Computed values

| Formula | Space group | Case | Method | Remark | Result |
|---|---|---|---|---|---|
| orthorhombic PtS2 | Pnnm, #58 | (001)-oriented surface, 9.2 Å thin film | GGA-PBE | - | N(E) within ~0.2 eV of EF 0.507 states/eV per atom |
| GaP | - | (10-10) film, about 10 Å thick, with Sb for the outermost P | GGA-PBEsol | doubtful | N(E) within ~0.2 eV of EF 0.136 states/eV per atom |
| MoW3Te8 | - | ultrathin sheet | GGA-PBEsol | - | highest Gamma-point phonon wavenumber of the calculated cell 281.4 1/cm |
| orthorhombic SnSi3 | Pmn2_1, #31 | - | GGA-PBEsol | - | mean atomic volume 23.2 A^3/atom |